Simulation summary

Within DFT (r2SCAN), MnFeO4H2 (Pmn2_1, #31) is found to have an energy of formation of -1.56 eV/atom.
Within DFT (r2SCAN), HgNa2SiS4 (I-4, #82) is found to have a net moment of 0.00 μB/atom.
Within r2SCAN+rVV10, Ru2KSb2 (I4/mmm, #139) is found to have a net moment of 0.00 μB/atom.
CoBeF5 (P4/n, #85) was studied in DFT (r2SCAN), where its calculated least direct gap equals 1.04 eV.
zirconium silicon telluride (P4/nmm, #129) was studied in DFT-PBE, where its net moment equals 0.00 μB/atom.
Within DFT (r2SCAN), La3Ca3Sb4 (Cmmm, #65) is found to have a density of 5.25 g/cm³, an energy above competing phases of 37 meV/atom, a cohesive energy of 4.05 eV/atom and a states at Fermi level of 0.21 per eV per atom.
FeMn3O8 (Cmmm, #65) was studied in r2SCAN+U, where its largest atomic moment equals 3.50 μB, its magnetisation equals 0.00 T, its size of the spin polarisation at Fermi level equals 0.0 % and its lead of parallel spins over the best other order equals -20.9 meV per magnetic atom.
Within DFT (r2SCAN), MgAc2O4 (I4/mmm, #139) is found to have a density of 8.76 g/cm³, an energy above competing phases of 7 meV/atom and a cohesive energy of 6.29 eV/atom.
Within r2SCAN+U, AcFeO3 (Imma) is found to have a calculated band gap of 2.75 eV.
HgMgYLu (F-43m, #216) was studied in DFT (r2SCAN), where its density equals 8.05 g/cm³, its energy above competing phases equals 81 meV/atom, its cohesive energy equals 2.95 eV/atom and its states at Fermi level equals 0.79 per eV per atom.
Pt2Ni3Co3 (R-3m, #166) was studied in DFT (r2SCAN), where its net moment equals 1.13 μB/atom.
(C2H6O)(Cl2) (P21/m) was studied in r2SCAN+D4, where its density equals 1.53 g/cm³ and its energy above competing phases equals 299 meV/atom.